Computed values

At the HSE06 on r²SCAN+rVV10 geometries level, an m-HfO2 (001) slab in vacuum (P21/c, 6 cation layers) (surface loading of 1 HF for every 26 Å² of each face) (remark: not checked against measurements; sensitive to the arrangement of H) shows a magnitude of the difference between its faces' vacuum levels of 0.00 eV and a change in ionisation energy from the bare film (from the bulk band edge, mean of both faces) of 0.12 eV.

At the PBEsol on r²SCAN+rVV10 geometries level, a substrate-free ZrO2 film 2 cation layers thick, cut parallel to the (101) plane of the tetragonal P42/nmc crystal (H2O adsorbed on both surfaces at 4 per 45 Å² each, indexed to lattice parameters 3.6, 3.6 and 5.2 Å) (remark: not checked against measurements; sensitive to the arrangement of H) shows a magnitude of the difference between its faces' vacuum levels of 0.00 eV.

At the r²SCAN+rVV10 level, a substrate-free Hf0.5Zr0.5O2 film 8 cation layers thick, cut parallel to the (100) plane of the tetragonal P42/nmc crystal (indexed using lattice parameters 3.6, 3.6 and 5.2 Å, alternating planes of hafnium and zirconium, uptake of 4 H2O per 37 Å² cell on each face) (remark: not checked against measurements; some molecules are loosely bound and turn easily; sensitive to the arrangement of H) shows a magnitude of the difference between its faces' vacuum levels of 0.00 eV.